HSE06 predicts that Li incorporated on the Zr sublattice in monoclinic ZrO2 (spin state with total moment 1 μB for defect charge 0 and 0 μB for defect charge -1) (remark: the host also self-traps holes; such barriers missed their lab check, and real ones can be far lower) has an activation barrier for capture of a hole at charge -1, Marcus model of 0.00 eV.
CCSD(T)-corrected RPA+rSE//r2SCAN+rVV10 predicts that Hf(NMe2)4 adsorbed on β-Si3N4(0001) with 6.0 NH2 and 6.0 NH per nm² (molecularly adsorbed at 0.67 per nm²) (remark: not checked against measurements; the cluster correction is less sure than usual) has an electronic adsorption energy ΔE_ads, exothermic negative of -0.77 eV.
HSE06 on r2SCAN geometries gives an O atom (bonded to 1 In and 2 Ga; 3.72 Å from the defect) at an O vacancy holding two H (charge 0; as two H on metals; the missing O was bonded to 2 In and 1 Ga; nearest metals Ga at 1.9 Å, In at 2.1 Å, In at 2.2 Å, Ga at 3.6 Å and In at 3.7 Å) in amorphous InGaO_x (In/Ga = 1/1) (remark: such values missed their lab check; a learned potential made the glass) a ¹⁷O NMR quadrupolar coupling parameter C_Q of 7.24 MHz.
optB88-vdW//rev-vdW-DF2 gives the reaction BO* → B* + O* on Mo(111) (remark: not checked against measurements) a ΔE_rxn (species adsorbed separately) of 0.36 eV.
optB88-vdW on rev-vdW-DF2 geometries gives an ordered monolayer of the silanetriol C6H8O3Si (O-H* + R-Si(OH)3 → O-Si(OH)2R* + H2O, R = phenyl) on α-cristobalite SiO2(101) with 4.9 single silanols per nm² (remark: not checked against measurements; the silanes aren't cross-linked; a small difference, which magnifies errors; at one density or more, includes a rearrangement of the surface) a grafting energy per additional molecule between grafting densities of 2.45 and 4.90 nm⁻² (negative = favourable) of -0.9 eV.
scalar-relativistic Hartree-Fock gives the C–Cr pair (neutral atoms, isolated) (pair energy minus the sum of the isolated-atom energies, lowest state found) (remark: not checked against measurements) a potential energy of interaction with the atoms 0.8 Å apart of 58.13 eV, a potential energy of interaction with the atoms 0.9 Å apart of 33.44 eV, a potential energy of interaction with the atoms 1 Å apart of 19.84 eV, a potential energy of interaction with the atoms 1.1 Å apart of 11.93 eV, a potential energy of interaction with the atoms 1.2 Å apart of 7.573 eV and a potential energy of interaction with the atoms 1.3 Å apart of 5.090 eV.
HSE06 on r2SCAN geometries gives an O atom (bonded to 3 In and 1 Zn; 2.81 Å from the defect) at interstitial H (charge +1; as a hydroxyl; nearest metals Zn at 2.3 Å, In at 2.6 Å, Ga at 2.7 Å, In at 2.7 Å and In at 2.9 Å) in amorphous mixed oxide of indium, gallium and zinc in the atomic proportions 4:1:1 (remark: such values missed their lab check; a learned potential made the glass; includes a lasting rearrangement of the glass) a ¹⁷O NMR quadrupolar coupling parameter C_Q of 3.13 MHz.
r2SCAN on r2SCAN+rVV10 geometries predicts that reacted HCl (split into Cl (on Hf) and H (on O)) on amorphous HfO2 bearing 6.7 OH groups per square nanometer (coverage 0.84 × 10¹⁴ cm⁻²) (remark: one small patch, and a learned potential made the glass; other products may be lower) has a vacuum-level shift upon adsorption (vs. the adsorbate-free surface) of 0.24 eV.
ωB97M-V//ωB97X-D3(BJ) gives the gas-phase dissociative electron attachment e⁻ + nPrCHO → nPr⁻ + HCO (parent molecule: butanal) (remark: not checked against measurements) a thermodynamic threshold (T = 0 K) of 3.61 eV.
LDA on r2SCAN+rVV10 geometries gives an isolated slab with 6 metal-atom layers built from bulk ferroelectric Pca21 Hf0.5Zr0.5O2 in the (100) orientation (polar axis c, Hf and Zr in alternate planes, 1×2 cell, bare, doped with 1 Ti for Hf per 51 Å² cell, dopants in the middle layers) (remark: not checked against measurements; the doped film is only metastable) an E_sol vs. TiO2 (rutile, consumed) and HfO2 (monoclinic, released) of 0.062 eV per Ti.
harmonic transition-state theory on RPBE//rev-vdW-DF2 predicts that the decomposition of chemisorbed or physisorbed SiF3 to surface-bound SiF2 and F on Co/Si-terminated CoSi(100) has a log10(k_1/s⁻¹), forward step, T = 200 °C of 4.1, a log10(k_1/s⁻¹), forward step, T = 300 °C of 5.6, a log10(k_1/s⁻¹), forward step, T = 400 °C of 6.6 and a log10 k_b (s⁻¹ per site, unit coverages) at 300 °C of 9.6.
r2SCAN+rVV10 gives copper interstitial embedded in the layer of an unsupported 2H-MoTe2 monolayer (remark: not checked against measurements) a zero-charge defect formation energy, bulk fcc copper reservoir of 1.96 eV.
r2SCAN molecular dynamics predicts that one impact of a neutral 5 eV H atom on Cl-terminated Si(100)-(2×1) (one Cl per dimer atom) (incident along the normal, on a line that passes 1.91 Å from Si 1.2 Å below the top and 0.14 Å from Si 2.5 Å below the top, slab at 0 K, at the moment of the greatest force on the projectile) (remark: one trajectory, not a mean) has a total force on the impinging particle of 26.8 eV/Å, a d(projectile–nearest Si) of 1.01 angstrom, a depth z of the projectile (z = 0 at the topmost host atom, z > 0 below) of 1.46 angstrom and a projectile kinetic energy of 0.06 eV.
RPBE on rescaled r2SCAN geometries predicts that a freestanding 1.11-nm-thick (111)-oriented thin film of Ir (Fm-3m, cubic) (5 atomic layers thick, top surface covered by an ordered nitrogen overlayer at 7.8 atoms nm⁻²) (remark: not checked against measurements) has a [E(slab + n N) − E(slab) − (n/2) E(N2)]/n without ZPE of 0.52 eV.
PBE0-D3(BJ)//ωB97X-D3(BJ) predicts that the reaction Ti(O)H(g) + e⁻ → TiH⁺(g) + O(g) + 2e⁻ (remark: not checked against measurements) has a thermodynamic threshold (T = 0 K) of 13.45 eV.
TASK on r2SCAN geometries gives Nb-substituted InGaZnO4 (R3m, 25% of the In sublattice, 3.1×10²¹ cm⁻³) (crystal with Ga and Zn in separate layers, periodic array of neutral dopants, at the undoped r2SCAN lattice, site symmetry 3m, no spin-orbit coupling) (remark: the same calculation in HSE06 missed its lab check; another form is close in energy, and other methods may prefer it; dopant states pin the Fermi level, so the carrier count is an estimate) a calculated dopant-induced band-gap change ΔE_g between host-derived band edges of 0.176 eV.
r2SCAN predicts that c-Si (Fd-3m) containing 1.5×10²¹ In atoms per cm³ on lattice sites (3.12 at.%) (neutral dopants arranged periodically, fixed undoped r2SCAN cell, without spin-orbit interaction) (remark: not checked against measurements) has a shift caused by doping in the lowest of the levels split from the top of the valence band of -0.830 eV, a share of the valence-band-edge spectral weight in the lowest split level of 15 %, a doping shift ΔE_v of the second-lowest-energy component of the split VB edge of 0.305 eV and a spectral weight of the second-lowest sublevel of the split valence band edge of 82 %.
RPBE predicts that SrTiO3 (Pm-3m, cubic) (cubic perovskite phase, pure shear stress on the (001) plane in the [100] direction) (remark: not checked against measurements; in r2SCAN the structure is unstable, or nearly so, even before it's strained; earlier instabilities weren't tested) has an engineering shear strain γ at the ideal shear strength of 29.5 %.
ωB97M-V with measured sublimation enthalpies and rev-vdW-DF2's formation energy of the solid predicts that the reaction RuF5(g) + 7 [Al(CH3)2Cl]2(g) → RuAl2(s) + 5 Al(CH3)2F(g) + 7 Al(CH3)Cl2(g) + 11 CH3(g) (remark: this method missed its lab check) has an enthalpy of reaction at 298 K of 14.89 eV.
DD-PBE0 gives interstitial H in amorphous In-Ga-Zn-O with an In:Ga:Zn atomic ratio of 1:1:4 (Δμ = 0 relative to ½H2, E_F = CBM, sample 2 with 156 atoms) (remark: a learned potential made the glass; the activation energy is too high, to judge by measurements) an E_form,min + E_mig (long-range), charge +1 of 0.50 eV.
r2SCAN gives tetragonal (P42/nmc) Hf0.5Zr0.5O2 with Sr on 6.25% of the cation sites and compensating vacancies on 3.12% of the O sites (stress-free, one quasi-random Hf15Zr15Sr2O62 cell) (remark: not checked against measurements; the tetragonal cell is distorted, and is tetragonal only on average) an average high-frequency dielectric constant ε_∞ of 4.77.
scalar-relativistic r2SCAN predicts that the Ti–Br pair (neutral atoms, isolated) (lowest state identified, negative values mean the bromine end is negative) has a dipole moment function μ(R) at R = 0.25 Å of 1.89 D, a dipole moment function μ(R) at R = 0.3 Å of 1.53 D, a dipole moment function μ(R) at R = 0.35 Å of 1.76 D, a dipole moment function μ(R) at R = 0.4 Å of -0.40 D, a dipole moment function μ(R) at R = 0.45 Å of -0.28 D and a dipole moment function μ(R) at R = 0.5 Å of 0.06 D.
r2SCAN+rVV10 predicts that W(CO)6 on unpassivated, bare Co(0001) (molecularly adsorbed at 1.19 per nm²) (remark: at best metastable, as a reacted form is lower in r2SCAN+rVV10) has a surface distortion energy of 0.22 eV, an adsorbate strain energy (distortion/interaction analysis) of 2.87 eV, an interaction energy of the deformed adsorbate and surface of -5.71 eV and a change in nonlocal dispersion energy on adsorption of -0.98 eV.
r2SCAN-D4//ωB97X-D3(BJ) predicts that bond scission in a free MoH(CO) molecule to form MoH and CO (remark: not checked against measurements) has a D_0 of 1.04 eV.